Computed values

Compound, Space group, System, measured, Functional, Remark, Result
open-framework elemental silicon (Si24), -, -, "Si (Fd-3m): shear modulus 64.1 GPa, Young's modulus 165 GPa (bulk), Poisson's ratio 0.23 (substrate, approximate), Knoop hardness 10.79 GPa (298 K); Si (cubic, Fd-3m): longitudinal speed of sound 9 km/s", DFT-PBEsol, -, "G_H 46.38 GPa; aggregate Young's modulus Y (VRH) 117.0 GPa; Voigt-Reuss-Hill Poisson ratio ν_VRH 0.261; theoretical Vickers hardness (H_v, empirical model) 7.004 GPa; isotropic aggregate V_P 8.144 km/s"
LaAg2, P6/mmm, -, -, DFT-PBEsol, -, enthalpy of formation -0.27 eV per atom
ordered CdSe₀.₅Te₀.₅, #123, -, -, HSEsol, -, theoretical band gap 0.00 eV
Ge4SSe2Te, Pm, +1.5% uniaxial strain along [001], -, rev-vdW-DF2, doubtful, hole effective mass (harmonic mean over directions) 0.520 m₀
HgZnTe2, P-4m2, -, -, PBEsol+U, -, compression modulus 46 GPa
CdI2-type SiS2, P-3m1, -, SiS2 (Ibam): formation enthalpy -250.6 kJ/mol (298 K), PBE+D3, -, enthalpy of formation -0.65 eV per atom
ordered In₀.₇₅Ga₀.₂₅Te₀.₂₅Se₀.₇₅, #156, at p = 1 GPa, -, PET-OMat-S+D3(BJ) (machine-learned potential), -, mean atomic volume 28.7 Å^3/atom
trigonal diyttrium dioxide sulfide, -, -, -, DFT-PBE, -, mean atomic volume 16.6 Å^3/atom
MoMn, #65, -, -, DFT-PBEsol, -, lattice parameter along the a axis 3.070 Å; lattice constant b 4.232 Å; lattice parameter c 4.068 Å; volumetric mass density 9.481 g/cm3; mean nearest-neighbor separation 2.548 Å; shortest Mn–neighbor distance in the first coordination shell 2.548 Å
pyrite-type nickel diarsenide, #205, -, -, PET-OMat-S (machine-learned potential), -, lowest Γ-point phonon frequency excluding acoustic modes (imaginary reported as negative) 95.68 cm^-1
Au₃AgCuIn, #187, at p = 2.5 GPa, -, DFT-PBE, -, DOS within ~0.2 eV of E_F 0.293 states/eV per atom
B1 magnesium monoxide, -, -, -, PBE+D3, -, hole effective mass (harmonic mean over directions) 0.880 m₀